[r2SCAN + defect scattering theory] Al3Zr (I4/mmm), interstitial H next to a vacancy of Zr, D023 structure (remark: not checked against measurements): residual resistivity in the dilute limit (averaged over directions) = 39.5 μΩ cm per at.%, residual resistivity in the dilute limit (along a) = 31.0 μΩ cm per at.%, residual resistivity in the dilute limit (along c) = 56.5 μΩ cm per at.%
[HSE06-D3(BJ)//r2SCAN+rVV10] Si(100)-(2×1), with one H on each dimer atom, etch step (*Si)2(*SiH)Si• + COF2(g) → (*Si)2(*SiH)SiF + COF(g) (the dangling bond taking F from COF2), 1.18 nm² cell (remark: its k-points omit Γ, so the gap may be too wide): computed gap of the thin slab with its surface states (before the step) = 1.48 eV, highest occupied level of the slab (before the step, relative to vacuum) = -5.30 eV, lowest unoccupied level of the slab (before the step, relative to vacuum) = -3.83 eV, computed gap of the thin slab with its surface states (at the transition state) = 0.93 eV, computed gap of the thin slab with its surface states (after the step, with any gaseous product gone) = 2.09 eV, highest occupied level of the slab (after the step, with any gaseous product gone, relative to vacuum) = -5.70 eV
[ωB97M-V/C-PCM//B3LYP-D4] Ge–Ge bond scission in the Ge model cluster Ge(OH)2F–GeH3 by F⁻(aq), explicit solvation by 3 further H2O, 1 mol dm⁻³ etchant, by an associative mechanism (remark: this method missed its lab check; B3LYP-D4 and ωB97M-V disagree, so the saddle may be misplaced; a lower path may exist; ωB97M-V's barriers for Ge and SiGe are far above those from measured etch rates): Gibbs energy barrier at 25 °C (largest rise from the reactants or any minimum reached first) = 124.7 kJ/mol, log10 of the Eyring rate per bond in s⁻¹ (25 °C, 1 mol/L of etchant) = -9.1
[B2GP-PLYP-D3(BJ)//ωB97X-D3(BJ)] gas-phase ion-pair formation e⁻ + BH(iPr)2 → BH(iPr)⁺ (rearranged) + iPr⁻ + e⁻ (remark: not checked against measurements): thermochemical threshold energy at 0 K = 11.02 eV
[HSE06 ΔSCF on r2SCAN+rVV10 geometries] pristine α-Al2O3(0001), C atom (in C5HF6O2; bonded to 3 F and C; one of 2 alike) of reacted hexafluoroacetylacetone (enol) (split into C5HF6O2 (on Al) and H (on O)), θ = 0.73 nm⁻² (remark: not checked against measurements; other products may be lower; less sure, as electrons probably drifted into a level that the hole pulls down): core-level C 1s binding-energy shift (relative to C bonded to 3 F and C in gaseous Hhfac, a mean over 2 such atoms) = -0.88 eV
[transition-state theory on r2SCAN+rVV10] otherwise clean InP(111)A-2x2, reaction AsH2C(CH3)3(g) + Cl* → AsHC(CH3)3* + HCl(g) (exchange with a surface group; the molecule's H atom bonds to the surface group's Cl atom, and the rest of the molecule stays on the surface) at a surface In atom, H on an adjacent P, 1.80 nm² surface cell (remark: not checked against measurements; the products lie above the transition state): log10 of the rate constant of crossing the barrier in s⁻¹ (from the adsorbed state, 400 °C) = 2.9, log10 of the rate constant of crossing the barrier in s⁻¹ (from the adsorbed state, 550 °C) = 4.7, log10 of the rate constant of crossing the barrier in s⁻¹ (from the adsorbed state, 700 °C) = 5.9
[DFT-HSE06] wurtzite AlN (No. 186), interstitial hydrogen next to beryllium incorporated on the aluminum sublattice (H_i–Be_Al), charge -1, spin 1/2, about Cs symmetry, nucleus: Al with 4 N at 1.90 to 1.92 Å and 1 H at 2.05 Å, 2.05 Å from the atom with the most spin (remark: this charge is never the stable one; the isotropic part lacks core polarization): principal ²⁷Al hyperfine value (smallest in size) = -9.75 MHz, principal ²⁷Al hyperfine value (middle in size) = -14.6 MHz, principal ²⁷Al hyperfine value (largest in size) = -14.6 MHz
[harmonic transition-state theory on optB88-vdW//rev-vdW-DF2] the reaction Al(CH3CH(CH2)CH3)3* + NiCl2* → Al(CH3CH(CH2)CH3)3Cl* + NiCl* on Al-terminated Ni2Al3(10-11) (remark: the same calculation in rev-vdW-DF2 missed its lab check on barriers; the barrier may be far too high, as the path may not begin at the reactant's lowest pose; only an estimate, as no saddle converged): log10 of the forward rate constant in s⁻¹ (200 °C, per site at unit coverages) = 6.8, log10 of the forward rate constant in s⁻¹ (300 °C, per site at unit coverages) = 7.7, log10 of the forward rate constant in s⁻¹ (400 °C, per site at unit coverages) = 8.4, log10 of the backward rate constant in s⁻¹ (300 °C, per site at unit coverages) = 6.8
[ωB97M-V/SMD//B3LYP-D4] F⁻-assisted hydrolysis of the Si–O bond in SiF3-OSiH3 (SiO2 cluster model) in aqueous solution, 3 additional explicit water molecules, 1 M etchant, associative pathway, not the lowest path found (remark: this method missed its lab check; rough, as a constrained structure stands in for a saddle): Gibbs energy barrier at 25 °C (largest rise from the reactants or any minimum reached first) = 43.9 kJ/mol
[HSE06 on r2SCAN geometries] In-Ga-Zn oxide (amorphous, 5:1:3 metal atomic ratio), O atom (bonded to 4 In; 3.85 Å from the defect) at interstitial H (charge +1; as a hydroxyl; nearest metals In at 2.5 Å, In at 2.6 Å, Zn at 2.6 Å, In at 2.7 Å and Zn at 2.7 Å) (remark: such values missed their lab check; a learned potential made the glass): quadrupole coupling C_Q of ¹⁷O = 1.99 MHz
[DFT-r2SCAN] rhombohedral perovskite LaAlO3, aluminum vacancy defect next to nitrogen incorporated on the oxygen sublattice (v_Al–N_O), lowest-energy configuration for each charge state (remark: rough, as the host's stress is far from linear; not checked against measurements): relaxation volume (charge +2, Fermi level at the valence band top) = 7.0 Å³, relaxation volume (charge +2, Fermi level at the conduction band bottom) = 5.1 Å³, slope of the formation energy with tensile biaxial strain in the (001) plane (charge +2, Fermi level at the valence band top) = -159 meV/%, slope of the formation energy with tensile strain under uniaxial stress along [100] (charge +2, Fermi level at the valence band top, minimum over orientations) = -109 meV/%, slope of the formation energy with tensile strain under uniaxial stress along [100] (charge +2, Fermi level at the valence band top, maximum over orientations) = 7 meV/%
[DFT-PBEsol] α-cristobalite SiO2(101) with 4.9 single silanols per nm², band of the Si-O stretch of O bonded to Hf and Si (mixed with the umbrella of SiH3 bonded to O; antisymmetric Hf-O stretch of O bonded to Hf and Si; the lower in wavenumber of 2 such; one mode per cell) at the reacting site after the step Hf-O-H* + SiH3(NiPr2) → Hf-O-SiH3* + HNiPr2 (earlier: HfCl4 binds at O-H and loses Cl as HCl, then H2O replaces the grafted group's Cl with OH, releasing HCl (three times)), 1.6 nm² cell (remark: not checked against measurements; the product may have lower forms): infrared intensity (per cell, field normal to the surface) = 490 km/mol